First-principles data

Task: estimate the r2SCAN result for NaAgCu₂Se₂ (P3̄m1).
Answer: N(EF) 0.007 per eV per atom

Q: What does r2SCAN+rVV10 give for Ba₃CuAg (C2/m)?
A: The N(EF) is 0.81 per eV per atom.

Q: What does r2SCAN give for Sc₂CuGe₂ (P4/mbm)?
A: The N(EF) is 0.49 per eV per atom.

Q: What does r2SCAN give for LaPdCuAl₅ (Imm2)?
A: The N(EF) is 0.31 per eV per atom.

Task: estimate the r2SCAN result for NdRh2Ge2 (I4/mmm).
Answer: N(EF) 0.54 per eV per atom

Task: estimate the r2SCAN result for Cu₁₀In₇ (C2/m).
Answer: N(EF) 0.22 per eV per atom

Task: estimate the r2SCAN+rVV10 result for Na₂MnTe₃ (C2/m).
Answer: N(EF) 0.21 per eV per atom

Task: estimate the r2SCAN result for MgAg₄Zn₄ (I4/mmm).
Answer: N(EF) 0.25 per eV per atom

Q: What does r2SCAN give for Ta₄InC₂S (P6̄m2)?
A: The N(EF) is 0.32 per eV per atom.

Task: estimate the r2SCAN result for V₆Mo₅Ir (Immm).
Answer: N(EF) 0.51 per eV per atom

Task: estimate the r2SCAN+rVV10 result for GeSb4Se4 (P-3m1).
Answer: N(EF) 0.014 per eV per atom

Q: What does r2SCAN give for ScGa₇ (Fm3̄m)?
A: The N(EF) is 0.53 per eV per atom.

Q: What does r2SCAN give for Ca₂Ir₄InSn₃ (P4̄m2)?
A: The N(EF) is 0.42 per eV per atom.

Task: estimate the r2SCAN result for ordered Ta₀.₅Nb₀.₅B (Amm2).
Answer: N(EF) 0.22 per eV per atom

Q: What does r2SCAN give for Ti₈MoSb₂ (Immm)?
A: The N(EF) is 0.63 per eV per atom.

Q: What does r2SCAN give for CaNiAg (Imma)?
A: The N(EF) is 0.43 per eV per atom.